Computed values

We ran PBEsol+DMFT on CrTi2HfN4 (R3m) and found that its long-time d-shell moment in the paramagnet (maximum over sites) is 1.853 Bohr magnetons and its largest equal-time local magnetic moment of any d shell is 2.405 Bohr magnetons.